{"formula": "InPd2La6", "sg": "Immm, no. 71", "xc": "r2SCAN", "In 5s electron count per atom (filled states)": 1.2, "indium 5s band centre (filled states only, Fermi level at zero) [eV]": -5.48, "In 5p electron count per atom (filled states)": 2.2, "indium 5p band centre (filled states only, Fermi level at zero) [eV]": -1.44}
{"formula": "C16H32N2O9", "sg": "C2, no. 5", "xc": "r2SCAN+rVV10", "density-of-states mass of conduction electrons [m_0]": 4.1, "effective density of states at the conduction band edge at 300 K [cm^-3]": 2.1e+20, "energy of the next conduction band above the lowest one [eV]": 0.34, "effective hole mass [m_0]": 6.6, "hole DOS effective mass [m_0]": 6.0, "300 K effective density of valence-band states NV [cm^-3]": 3.7e+20}
{"formula": "C18H18O4S2", "sg": "C2, no. 5", "xc": "r2SCAN+rVV10", "hole effective mass along the b axis [m_0]": 4.5, "effective mass of holes at 10° to the bc-plane normal [m_0]": 7.0, "mh* (10° from c) [m_0]": 28}
{"formula": "PtTi5", "sg": "Cmmm, no. 65", "xc": "r2SCAN", "highest spin moment in any atom-centred sphere [μB]": 1.03}
{"formula": "Y4GeSb2Se", "sg": "P2/m, no. 10", "xc": "r2SCAN+rVV10", "density of states at the Fermi level with spin-orbit coupling [per eV per atom]": 0.13}
{"formula": "Li2Ni3SbO8", "sg": "R-3", "xc": "r2SCAN+U shifted to the HSE06 gap", "RI (long-wavelength limit)": 2.25, "optical dielectric constant": 5.07, "index of refraction at 589 nm": 2.46, "double refraction at long wavelengths": 0.015, "double refraction for 589 nm light": 0.004, "absorption threshold for vertical transitions at α = 1 μm⁻¹ [eV]": 2.59}
{"formula": "AgAsS2O8", "sg": "R-3", "xc": "r2SCAN", "average Bader volume per Ag atom [Å³]": 19.3, "average Bader volume per As atom [Å³]": 11.3, "average Bader volume per S atom [Å³]": 3.5, "average Bader volume per O atom [Å³]": 13.6}
{"formula": "TiZnBi2O6", "sg": "Amm2, no. 38", "xc": "r2SCAN", "electric field gradient (EFG) Vzz at bismuth nuclei [×10²¹ V/m²]": -57.4, "asymmetry parameter of the electric field gradient at Bi": 0.42, "magnitude of the Bi quadrupole coupling constant [MHz]": 586, "highest-frequency Bi NQR line [MHz]": 96.3, "electric field gradient (EFG) Vzz at zinc nuclei [×10²¹ V/m²]": 6.22, "asymmetry parameter of the electric field gradient at Zn": 0.85}
{"formula": "Ca4HgBr8", "sg": "C2/m", "xc": "r2SCAN+rVV10", "electron effective mass along b [m_0]": 0.50, "electron effective mass me* at 4° from c [m_0]": 2.4, "effective mass of electrons at an angle of 4° to the normal of the (100) plane [m_0]": 3.5}
{"formula": "BiCdSb", "sg": "P3m1, no. 156", "xc": "r2SCAN+rVV10", "density of states at the Fermi level [per eV per atom]": 0.41}
{"formula": "RhNiY2", "sg": "P21/m, no. 11", "xc": "r2SCAN", "free-carrier plasma energy without interband screening [eV]": 3.84, "lowest principal unscreened plasma frequency [eV]": 3.19, "lowest plasmon energy [eV]": 9.22, "plasmonic FOM (−Re ε/Im ε) at 633 nm": 0.14, "absorptance averaged over the solar spectrum in the opaque limit [%]": 42, "visible transmittance T_vis at a film thickness of 10 nm [%]": 21}
{"formula": "Y3Sn4", "sg": "Cmcm", "xc": "r2SCAN", "average imaginary part of the interband relative permittivity (800–2500 nm)": 30}
{"formula": "AlInSc", "sg": "P-6m2, no. 187", "xc": "r2SCAN", "L* (CIELAB colour)": 76, "CIELAB a*": 0.00, "CIELAB b* (+ yellow, − blue)": -2, "CIELAB chroma C*": 2}
{"formula": "AgCrTeO6", "sg": "Cc", "xc": "r2SCAN", "effective hole mass mh along the reciprocal axis a* [m_0]": 3.4, "hole effective mass along the b axis [m_0]": 15, "c-axis hole effective mass [m_0]": 24}
{"formula": "double perovskite ErBa2SbO6", "xc": "r2SCAN", "density-of-states mass of conduction electrons [m_0]": 0.40, "effective density of states at the conduction band edge at 300 K [cm^-3]": 6.3e+18, "energy of the next conduction band above the lowest one [eV]": 0.70, "effective hole mass [m_0]": 2.2, "hole DOS effective mass [m_0]": 7.2, "300 K effective density of valence-band states NV [cm^-3]": 4.8e+20}
{"formula": "H2I3", "sg": "Fdd2, no. 43", "xc": "r2SCAN+rVV10", "electric field gradient (EFG) Vzz at hydrogen nuclei [×10²¹ V/m²]": 3.23, "asymmetry parameter of the electric field gradient at H": 0.00, "magnitude of the H quadrupole coupling constant [MHz]": 0.223, "highest-frequency H NQR line [MHz]": 0.167}
{"formula": "Ni3Cu", "sg": "R-3m", "xc": "r2SCAN", "L* (CIELAB colour)": 86, "CIELAB a*": 0.00, "CIELAB b* (+ yellow, − blue)": 2, "CIELAB chroma C*": 2}
{"formula": "Cr2YLaO8", "sg": "I-4m2, no. 119", "xc": "r2SCAN+U", "E_above_hull [meV per atom]": 24, "density ρ [g/cm3]": 4.52}
{"formula": "Na2HTeSO5F3", "sg": "P21/c, no. 14", "xc": "r2SCAN", "electron effective mass along b [m_0]": 1.1, "me* along c [m_0]": 2.6}
{"formula": "Ca2CoIn8", "sg": "P4/mmm", "xc": "r2SCAN", "E_form [eV/atom]": -0.3}
{"formula": "CdBaPoO", "sg": "P63mc, no. 186", "xc": "r2SCAN+rVV10", "O 2p electron count per atom (filled states)": 5.3, "centroid of the occupied O 2p PDOS (E_VBM = 0) [eV]": -2.02}
{"formula": "Pt19Ge12", "sg": "C2, no. 5", "xc": "r2SCAN", "density of states at the Fermi level with spin-orbit coupling [per eV per atom]": 0.30}
{"formula": "MnCu2I4", "sg": "P-42m, no. 111", "xc": "r2SCAN+U+rVV10", "E_above_hull [meV per atom]": 45, "density ρ [g/cm3]": 5.21, "ΔEf with SOC [eV/atom]": -0.412}
{"formula": "Sc4GeSbTe2", "sg": "P2/m, no. 10", "xc": "r2SCAN", "Te 5p projected DOS at the Fermi level (states/eV per Te atom)": 0.052}
{"formula": "Mo6Nb5Zr", "sg": "Immm, no. 71", "xc": "r2SCAN", "L* (CIELAB colour)": 79, "CIELAB a*": 3, "CIELAB b* (+ yellow, − blue)": -1, "CIELAB chroma C*": 3}
{"formula": "NpNa2O3", "sg": "C2/m, no. 12", "xc": "r2SCAN", "E(VB) − E(VB−1) in the spin channel of the valence-band maximum [eV]": 0.00}
{"formula": "Ag4K2S3", "sg": "C2/m, no. 12", "xc": "HSE06", "calculated bandgap [eV]": 0.9}
{"formula": "InCo2Ta2", "sg": "P4/mbm, no. 127", "xc": "r2SCAN", "ε″ (interband, 0.5 eV)": 32, "ε″ (interband, 0.75 eV)": 40, "ε″ (interband, 1 eV)": 40, "ε″ (interband, 1.25 eV)": 31, "ε″ (interband, 1.5 eV)": 27, "ε″ (interband, 2 eV)": 29}
{"formula": "YTl2RbCl6", "sg": "R3, no. 146", "xc": "r2SCAN+rVV10", "minimum Y–Cl interatomic distance [Å]": 2.62, "minimum Rb–Cl interatomic distance [Å]": 3.12, "minimum Tl–Cl interatomic distance [Å]": 3.13}
{"formula": "GaScCa2S5", "sg": "Cmc21, no. 36", "xc": "r2SCAN", "second-order elastic constant C44 [GPa]": 30.0, "second-order elastic constant C55 [GPa]": 36.8, "second-order elastic constant C66 [GPa]": 34.3}
{"formula": "VTiLa2O6", "sg": "P21/c, no. 14", "xc": "HSE06", "calculated bandgap [eV]": 1.7}
{"formula": "Mg3PdAu2Ga3", "sg": "P-62m", "xc": "r2SCAN", "average Bader volume per Mg atom [Å³]": 5.9, "average Bader volume per Pd atom [Å³]": 22.4, "average Bader volume per Au atom [Å³]": 29.6, "average Bader volume per Ga atom [Å³]": 18.3}